First-principles data

According to HSE06, the point defect As_N in LiBeN (space group P21/c, #14) (on 1 of 16 sublattice sites) has an a of 4.625 Å, a lattice constant b of 4.836 Å, a unit-cell edge length c of 5.826 Å, an average nearest-neighbor distance at the 3-coordinate dopant site of 2.154 Å and a relative change in volume per atom of 6.604 %.

According to MACE-MPA-0 (machine-learned potential), NaAg2InCl6 (space group R3, #146) has a Hill shear modulus of 6.05 GPa, a modulus of elasticity (Hill average) of 16.84 GPa, a C11 of 38.57 GPa, a C12 of 24.92 GPa, a C13 of 18.89 GPa and a C33 of 32.60 GPa.